DFT results

GGA-PBEsol run on YLuO₃(11-20) surface (P6₃/mmc), film 7.3 angstroms in thickness finished: mean nearest-neighbour distance = 2.112 Å, film thickness t from the outermost nuclear positions = 5.579 Å, smallest interatomic separation = 2.018 Å
GGA-PBEsol run on Pb₂CGe(11-20) surface (R3m), film 6.6 angstroms in thickness finished: mean nearest-neighbour distance = 2.251 Å, film thickness t from the outermost nuclear positions = 5.111 Å, smallest interatomic separation = 1.884 Å